{"compound": "K2MgGeS4", "space_group": "No. 121", "method": "PBEsol", "compression modulus [GPa]": 28}
{"compound": "AgCuAl2S4", "space_group": "No. 121", "method": "r2SCAN", "compression modulus [GPa]": 81}
{"compound": "Nb6C2N", "space_group": "No. 149", "method": "MACE-MPA-0 (machine-learned potential)", "compression modulus [GPa]": 250}
{"compound": "Hf2S3Te", "space_group": "P3m1", "method": "rVV10", "compression modulus [GPa]": 36}